Computed values

DFT-LDA predicts that zinc-blende indium antimonide (space group F4̄3m) has a bulk modulus B of 46 GPa. Experiment gives it a bulk modulus of 46.9 GPa.
PBE+U predicts that CoMo₂Na₂O₈ (space group P1̄) has a net magnetization of 0.00 Bohr magnetons per atom.
PBE0 gives ScAl3O6 (space group Cm) (+3.6% biaxial strain in the (100) plane) a theoretical direct band gap of 6.867 eV.
MS2 gives AlB2N2P (space group P3m1) (remark: doubtful: it includes the strain energy of another functional's geometry) a heat of formation of -0.64 eV atom⁻¹.